Computed values

crystal	symmetry	system	functional	remark	result
corundum (alumina)	-	Pt replacing Al (Pt_Al), net spin 1 μB at charge +2 and 0 μB at charge +1	HSE06	from an extrapolated curve; such values missed their lab check	E_rel (q = +2, from the q = +1 geometry) 0.84 eV; HR factor, q = +2, starting at the q = +1 geometry 11
quartz (silica)	P3_221, No. 154	B replacing Si paired with P replacing Si (B_Si–P_Si), net spin 0 μB at charge 0 and 1 μB at charge -1, in a metastable form at charge 0	DD-r²SCAN	one charge is never the lowest (negative U); from an extrapolated curve; such values missed their lab check	E_rel (q = -1, from the q = 0 geometry) 4.51 eV; HR factor, q = -1, starting at the q = 0 geometry 96